Calculated properties

Q: What does r2SCAN meta-GGA give for Ga3AsS2 [P3m1]?
A: The calculated bandgap is 0.69 eV.

Q: What does DD-r²SCANH with spin-orbit coupling give for Na2Sb4O7 [C2/c]?
A: The DD-r2SCANH minimum direct gap minus fundamental gap is 0.26 eV.